First-principles data

With DFT-PBEsol, we obtain for Sc3PtAu2 (space group P-3m1, No. 164) a speed of sound (longitudinal, polycrystalline) of 4.105 km/s, a polycrystalline shear wave velocity of 1.955 km/s and a Debye temperature ΘD from the average sound velocity of 248.1 K.